Simulation summary

Calculations on Hf$_2$Sc$_2$O$_7$ (C2/m) with HSE06 yield a crystallographic density D$_x$ of 5.800 g/cc, an avg. NN distance r$_{NN}$ of 1.975 Å, a cell parameter a of 6.634 Å, a lattice constant b of 8.994 Å, a unit cell dimension c of 5.457 Å and a conventional-cell β of 100.6 degrees.

Calculations on Pd$_3$Ca$_2$ (Immm) with r2SCAN yield a near-Fermi-level density of states (DOS, window half-width ≈ 0.2 eV) of 0.326 states/eV per atom, an unscreened plasma energy averaged over polarisation directions of 3.680 eV and a direction-averaged ρλ of 23.57 10⁻¹⁶ Ω m².

With MN15-L, we obtain for Al$_2$In$_3$P$_2$As$_3$ (R3m) (lattice fixed to that of In$_3$Ga$_2$P$_2$As$_3$) a calculated energy band gap of 1.35 eV.

Calculations on InGaBP3 (P3m1) (-3% uniaxial strain along [0001]) with GW (G0W0 from PBEsol) yield a calculated energy band gap of 0.60 eV.

Calculations on Sn$_2$CdZnP$_3$As (P1) ((001)-plane biaxial strain: -1%) with LDA+U yield a calculated E$_g$ (direct) of 0.305 eV.

Calculations on Ca3FeNb2O9 (P-3m1) with MACE-MPA-0 (machine-learned potential) yield an average volume per atom of 12.9 Å³/atom.

With LDA, we obtain for Sr$_3$Ba$_3$B$_2$P$_2$O$_6$ (P$\bar{6}$m2) a m$_e$* of 0.92 m₀.

Calculations on Ga$_2$BAlN$_3$Sb (Pm) with LAK yield a near-Fermi-level density of states (DOS, window half-width ≈ 0.2 eV) of 0.061 states/eV per atom.

With rVV10, we obtain for Sn$_4$Te$_4$SeS (P2/m) (remark: without LO-TO splitting) a top zone-centre optical mode of 156 cm-1.

Calculations on Nb$_4$SiC$_2$Sb (P$\bar{6}$m2) with PBEsol yield an electrical resistivity at 300 K of 27.8 μΩ·cm.

Calculations on Ga$_3$BP$_3$Sb (Amm2) with HSE06 yield a calculated energy band gap of 1.55 eV.

Calculations on WCdBa$_2$O$_6$ (I4/m) (P = 6 GPa) with HSE06+BSE (remark: doubtful: the reference from which the result counts may be unsound) yield a binding energy of the lowest Q = 0 exciton of 0.955 eV.